Calculated properties

crystal  space group  case  method  remark  charge-state transition level (2+/0) referenced to the VBM [eV]  charge-state transition level (2+/0) under the CBM [eV]
CsHO  Pnma  point defect V_O  DFT-HSE06  further charges may be stable  2.94  2.49